compound & symmetry & case & method & remark & highest optical phonon frequency at Γ [cm-1] \\
\hline
orthorhombic ScSbO$_4$ & Cmmm, No. 65 & constrained to the ScBiO$_4$ lattice & PET-OMAD-S (machine-learned potential) & without LO-TO splitting & 650 \\
tetragonal TlAgCd$_2$F$_4$Cl$_2$ & I4mm, No. 107 & at 1 GPa & GGA-PBEsol & without LO-TO splitting & 454 \\
FeCoB2 & Imm2 & - & MACE-MPA-0 (machine-learned potential) & without LO-TO splitting & 714 \\
monoclinic LuYTa$_2$O$_8$ & P2, No. 3 & - & HSE06 & without LO-TO splitting & 830 \\
tetragonal Y$_3$Zn$_2$In & P4/mmm, No. 123 & - & GAM & without LO-TO splitting & 169 \\
BPO4 & F-43m & - & GGA-PBEsol & without LO-TO splitting & 1280 \\
CuAg & P-3m1 & - & optPBE-vdW & without LO-TO splitting & 210 \\
AuIrO2 & P63/mmc & - & SevenNet-l3i5 (machine-learned potential) & without LO-TO splitting & 604 \\